Calculated properties

[PET-OMAD-S (machine-learned potential)] CdZn5STe2Se3 (space group Cm): ΔEf = -0.6 eV per atom
[DFT-LDA] Pt5ZnAl2 (space group Cmmm) (remark: doubtful: it includes the strain energy of another functional's geometry): ΔEf = -0.8 eV per atom
[HSE06 hybrid DFT] TaNiCuAl (space group F-43m): ΔEf = -0.3 eV per atom
[DFT (PBEsol)] Mn3V2O8 (space group P-1): ΔEf = -1.9 eV per atom
[HSE06 hybrid DFT] TiWN2 (space group Pmm2) (remark: doubtful: it includes the strain energy of another functional's geometry): ΔEf = -1.1 eV per atom
[HSE06 hybrid DFT] NiCoS2 (space group R-3m): ΔEf = -0.4 eV per atom
[optB86b-vdW] Mg2Pb2SnS5 (space group R3m) (remark: doubtful: it includes the strain energy of another functional's geometry): ΔEf = -1.0 eV per atom
[HSE06 hybrid DFT] MgPt2 (space group P-62m) (remark: doubtful: it includes the strain energy of another functional's geometry): ΔEf = -0.7 eV per atom